Simulation summary

At the r2SCAN+U level, K₂CeAcO₄ (P2/m, #10) shows an electrons per atom (filled shells, K 3p) of 5.9, a band centre from the valence band top (filled shells, K 3p) of -15.21 eV, an electrons per atom (filled shells, Ce 5d) of 1.2, a band centre from the valence band top (filled shells, Ce 5d) of -4.09 eV, an electrons per atom (filled shells, Ce 4f) of 1.2 and a band centre from the valence band top (filled shells, Ce 4f) of -0.36 eV. At the HSE level, Rb₅VO₄F₂ (Amm2, #38) shows a calculated band gap of 5.18 eV.